First-principles data

| compound | case | theory | remark | IR band intensity per simulation cell (sum over both field directions parallel to the surface) [km/mol] |
|---|---|---|---|---|
| α-cristobalite SiO<sub>2</sub>(101) with a single-silanol density of 4.9 nm⁻² | band of the symmetric Si-H stretch of SiH2 bonded to I and O (one mode per cell) at the reacting site before the step O-SiH2I* + H2O → O-SiH2(OH)* + HI (earlier: SiH2I2 binds at O-H and loses I as HI), A<sub>cell</sub> = 1.6 nm² | GGA-PBEsol | not checked against measurements; rough, from few k-points | 50 |